Computed values

When the reaction SnCl4(g) → SnCl3* + Cl* (dissociative adsorption) at two neighbouring rebonded atoms at a step's foot (bare Si and bare Si) on otherwise H-terminated Si(001)-(2×1) with rebonded SB steps (lateral cell area of 4.73 nm²) is calculated with r2SCAN+rVV10, the Sn–Si distance for the bond formed in the reaction, in the product is 2.58 Å and the Cl–Si distance for the bond formed in the reaction, in the product is 2.08 Å. When an O atom (bonded to 2 In, 1 Ga and 1 Zn; 2.82 Å from the defect) at an O vacancy holding one H (charge +1; as H on metal; the missing O was bonded to 1 In, 1 Ga and 1 Zn; nearest metals Ga at 1.6 Å, In at 2.1 Å, Zn at 2.4 Å, Zn at 3.2 Å and Zn at 3.3 Å) in a-InGaZnO (In:Ga:Zn = 1:1:2) is calculated with HSE06 on r2SCAN geometries (remark: such values missed their lab check; a learned potential made the glass), the NQCC C_Q for ¹⁷O is -2.07 MHz. When an amorphous Al2O3/Si3N4 bilayer with both layers amorphous (interface (2)) is calculated with HSE06 hybrid DFT (remark: one small model of the interface; this method missed its lab check), the VBM of a-Si3N4 referenced to the VBM of a-Al2O3 is 2.14 eV and the CB offset for electrons in a-Si3N4 at the a-Al2O3 barrier, EC(a-Al2O3) − EC(a-Si3N4) is -1.15 eV. We ran ωB97M-V/SMD//B3LYP-D4 with no outer waters on C2F3O2⁻ in water (singlet; ligand, in any protonation state: trifluoroacetate) and found that its IAO partial charge of the most negatively charged donor atom is -0.73 e. We ran r2SCAN meta-GGA on a substitutional fluorine impurity (F_O) in low-density (5.53 g cm⁻³) amorphous InGaZnO4 (O site with bonds to Ga (1.81, 1.90 Å) and In (2.14 Å) before defect formation, εF at the CBM, μ = ½E(F2) and ½E(O2)) (remark: a learned potential made the glass; not checked against measurements; one site in one model) and found that its formation energy in charge state +1 is -1.38 eV. We ran r2SCAN+rVV10//rev-vdW-DF2 on the reaction Ru(CH2CHCHCH)(CO)3* → Ru(CO)3* + CH2CHCHCH* on Ru(0001) (remark: the same calculation in rev-vdW-DF2 missed its lab check; the barrier may be far too high, as the path may not begin at the reactant's lowest pose) and found that its activation energy from the adsorbed reactant is 0.67 eV. When interstitial Cl in Ge4Se3S (P-1) (an ordered alloy, with the pure elements as reservoirs) is calculated with r2SCAN+rVV10 with HSE06 band edges (remark: a lower state may be missing; not converged with the cell's size; not checked against measurements), the formation energy ΔEf with the Fermi level at the center of the bandgap is -0.05 eV and the most stable charge state with the Fermi level at midgap is -1 e. When the reaction O-H* + HfCp(NMe2)3 → O-Hf(C5H5)(NMe2)2* + HNMe2 (first ligand exchange) on hydroxylated monoclinic HfO2(-111), with 2.3 terminal OH and 2.3 bridging OH per nm² (1.31 nm² cell) is calculated with r2SCAN+rVV10 (remark: this method missed its lab check on barriers; a barrierless path may exist; a higher saddle may lie on the way; a lower path may exist; other bonds change too), the ΔE‡_rev (adsorbed products) is 1.09 eV. When gaseous Si2HCl5 (name: pentachlorodisilane) is calculated with CCSD(T)//ωB97X-D3(BJ), the vertical ionization potential is 10.61 eV, the first adiabatic ionization energy is 9.76 eV and the adiabatic EA is 0.99 eV. When the gas-phase ion-pair formation e⁻ + PHBr2 → PBr2⁺ + H⁻ + e⁻ is calculated with CCSD(T)//ωB97X-D3(BJ) (remark: not checked against measurements), the thermochemical onset at 0 K is 10.75 eV. When Si on N's site in β-Si3N4 (P63/m) (on the N site with 3 Si neighbours at a mean 1.73 Å, net spin 0 μB at charge +1 and 1 μB at charge 0) is calculated with HSE06 hybrid DFT (remark: one charge is never the lowest (negative U); such values missed their lab check), the emission bandwidth at 0 K for electron capture by a center of charge +1 is 0.49 eV and the free-to-bound emission linewidth at 0 K (hole capture in charge state 0) is 0.44 eV. We ran RPBE ΔSCF on r2SCAN+rVV10 geometries on a surface Co atom (bonded to 9 Co, and to 2 C of the adsorbate; 0.2 Å above the adsorbate-free surface's top heavy atom) beside reacted EtI (split into C2H5 (on Co) and I (on Co)) on bare Co(0001) (coverage 1.19 per nm²) (remark: its lab check passed, but had no case like this; other products may be lower; about the mean of a spin-split line) and found that its ΔBE(Co 2p3/2) vs. the substrate peak is -0.12 eV. When w-AlN:In with In at 8.33% of cation sites ((0001)-oriented film at +3% biaxial strain, single Al44In4N48 special quasirandom structure, monodomain) is calculated with DFT-LDA (remark: not checked against measurements), the e33 is 2.19 C m⁻², the e31 is -0.50 C m⁻², the e15 is -0.19 C m⁻² and the e31,f is -1.36 C m⁻². We ran r2SCAN + T-matrix and Boltzmann transport on a C-on-As substitution in zinc-blende AlAs (F-43m, No. 216) (N_defect = 1e20 cm^-3, charge state -1, free-carrier scattering omitted) (remark: this method missed its lab check on dopants that give free carriers) and found that its lattice thermal conductivity at 300 K with defect scattering from the mass difference only is 58.5 W m-1 K-1. When an In atom (bonded to 5 O at 2.08 to 2.22 Å) in amorphous In2O3 (defect-free, quenched sample 1) is calculated with HSE06 on r2SCAN geometries (remark: such values missed their lab check, which had only other elements; a learned potential made the glass), the C_Q(¹¹⁵In) is 254 MHz. When a Sc-on-Ti substitution in anatase TiO2 is calculated with DD-RSH-CAM (remark: this method missed its lab check), the upper limit of the stable charge-state range is 3 e and the lowest thermodynamically stable charge state is -1 e. When the gas-phase reaction InH2(NMe2) → InH + HNMe2 is calculated with r2SCAN-D4//PBE0-D3(BJ) (remark: not checked against measurements), the ΔH_298K for the reaction is 35.8 kJ mol⁻¹. When a Ga atom (bonded to 4 O at 1.80 to 1.88 Å) in a-InGaZnO (In:Ga:Zn = 3:1:2) (pristine structure from quench run 5) is calculated with r2SCAN with semicore states (remark: such values missed their lab check; a learned potential made the glass), the gallium-71 quadrupolar coupling C_Q is 16.4 MHz. When the gas-phase dissociative electron attachment e⁻ + CF2BrCF2Br → CF2Br⁻ + CF2Br (parent molecule: 1,2-dibromotetrafluoroethane) is calculated with B2GP-PLYP-D3(BJ)//ωB97X-D3(BJ) (remark: not checked against measurements), the thermochemical onset at 0 K is 1.44 eV. When the gas-phase dissociation BMe2(OH)⁺ → BMe(OH) + CH3⁺ is calculated with ωB97M-V//ωB97X-D3(BJ) (remark: not checked against measurements), the fragmentation energy at 0 K is 4.32 eV. When a 4-layer stack of WSe2 in AbA BcB CaC AbA stacking (sites lettered from the bottom, anions in capitals, doped by two symmetric gates, carriers at 300 K, atoms held fixed) is calculated with rev-vdW-DF2 with spin-orbit coupling (remark: not checked against measurements), the p_3/p_tot (layers numbered from the bottom) at hole doping p_tot = 1×10¹³ cm⁻² is 0.27, the p_4/p_tot (layers numbered from the bottom) at hole doping p_tot = 1×10¹³ cm⁻² is 0.46, the p_1/p_tot (layers numbered from the bottom) at hole doping p_tot = 0.3×10¹³ cm⁻² is 0.03, the p_2/p_tot (layers numbered from the bottom) at hole doping p_tot = 0.3×10¹³ cm⁻² is 0.15, the p_3/p_tot (layers numbered from the bottom) at hole doping p_tot = 0.3×10¹³ cm⁻² is 0.28 and the p_4/p_tot (layers numbered from the bottom) at hole doping p_tot = 0.3×10¹³ cm⁻² is 0.54. When one Sb atom on free-standing monolayer 1H-MoS2 with O in place of one S of the upper face is calculated with RPBE on r2SCAN+rVV10 geometries (remark: not checked against measurements; assumes that the spin changes freely), the top-to-bottom penetration barrier (Eb) from the as-landed adsorbed state is 6.55 eV and the through-sheet diffusion barrier from below, starting at the landing site is 6.48 eV. When interstitial Al in IrAl (Pm-3m, No. 221) is calculated with r2SCAN meta-GGA (remark: a host atom left its site as it relaxed; another form may be the real one), the Ω_rel (supercell size: 216 sites) is 27.7 Å³ and the distance from the point-defect atom to the closest aluminum atom is 2.21 Å. When the substitution step from [TaO(OH)4(H2O)]⁻ to [Ta(O2)(OH)4(H2O)]⁻ in water (H2O2 consumed, H2O released) (ligand, in any protonation state: peroxide) is calculated with LC-ωPBE-D3(BJ)/SMD//B3LYP-D4 with no outer waters (remark: not checked against measurements, and ωB97M-V/SMD's mean absolute error on binding constants is 8.1 log units), the log Keq at 25 °C is 5.4. When the reaction PH2* → PH* + H* (decomposition of an adsorbed fragment; the group's H moves to a surface Si atom that is two bonds from its site, and its P atom bonds to a surface Si atom that is bonded to its site) at the two atoms of one dimer (Si-PH2 and Si-H) on otherwise uncovered Si(001)-2×1 surface, one Ge atom buried just below the reacting site (lateral cell area of 2.36 nm²) is calculated with r2SCAN+rVV10 (remark: a bare dimer is flat rather than buckled in some state), the H–Si distance for the bond formed in the reaction, in the product is 1.49 Å and the P–Si distance for the bond formed in the reaction, in the product is 2.27 Å. We ran ωB97X-D3(BJ) on the gas-phase oxidative addition RhCp(CO) + H2 → RhH2Cp(CO) and found that its q_Hirshfeld(Rh) in the first reactant is 0.22 e, its length of the reacting H–H bond in the second reactant is 0.76 Å and its MBO(H–H) for the reacting bond in the second reactant is 1.00. When an O atom (bonded to 1 Ga and 3 Zn at 1.85 to 2.08 Å) in a-InGaZnO (In:Ga:Zn = 2:1:2) (pristine structure from quench run 3) is calculated with r2SCAN meta-GGA (remark: such values missed their lab check; a learned potential made the glass), the NQCC C_Q for ¹⁷O is -2.82 MHz and the EFG tensor asymmetry is 0.72. When gaseous disilazane is calculated with ωB97M-V//ωB97X-D3(BJ), the N 2p character of the orbital vacated on vertical ionization is 67 %, the H 1s character of the orbital vacated on vertical ionization is 30 % and the RMS radius of the orbital vacated by vertical ionization is 1.8 Å. When an O atom (bonded to 1 Ga and 3 Zn; 2.64 Å from the defect) at an O vacancy holding two H (charge 0; as two H on metals; the missing O was bonded to 2 Ga and 1 Zn; nearest metals Ga at 1.8 Å, Zn at 1.9 Å, Ga at 2.2 Å, Zn at 3.2 Å and Ga at 3.2 Å) in amorphous Ga-Zn-O with Ga:Zn = 1:1 is calculated with r2SCAN meta-GGA (remark: such values missed their lab check; a learned potential made the glass), the NQCC C_Q for ¹⁷O is -3.01 MHz and the EFG tensor asymmetry is 0.70. When N on Al's site in wurtzite AlN (P63mc) (charge +2, atom: Al with 4 N at 1.85 to 2.05 Å, 3.1 Å from the defect) is calculated with HSE06 ΔSCF on r2SCAN geometries (remark: such values missed their lab check, which had only other elements), the Al 2p XPS chemical shift relative to the defect-free host is 1.26 eV. When the SiCl-covered Si-terminated (10-11) surface of hexagonal MoSi2 (lateral cell area: 1.07 nm²) is calculated with optB88-vdW//rev-vdW-DF2 (remark: not checked against measurements), the coverage-dependent average formation energy per adsorbate, θ = 0.9 nm⁻², relative to SiH4, HCl and H2 in the gas phase is -1.61 eV, the coverage-dependent average formation energy per adsorbate, θ = 1.9 nm⁻², relative to SiH4, HCl and H2 in the gas phase is -1.63 eV, the coverage-dependent average formation energy per adsorbate, θ = 2.8 nm⁻², relative to SiH4, HCl and H2 in the gas phase is -1.64 eV, the coverage-dependent average formation energy per adsorbate, θ = 3.7 nm⁻², relative to SiH4, HCl and H2 in the gas phase is -1.50 eV, the coverage-dependent average formation energy per adsorbate, θ = 4.7 nm⁻², relative to SiH4, HCl and H2 in the gas phase is -1.44 eV and the coverage-dependent average formation energy per adsorbate, θ = 5.6 nm⁻², relative to SiH4, HCl and H2 in the gas phase is -1.39 eV. We ran rev-vdW-DF2 on the reaction SiClN(C(CH3)(NCH(CH3)2))(CH(CH3)2)* → iPr-amd* + SiCl* on Co/Si-terminated CoSi(100) (iPr-amd: N,N'-diisopropylacetamidinate) (remark: this method missed its lab check) and found that its activation energy from the adsorbed reactant is 0.12 eV.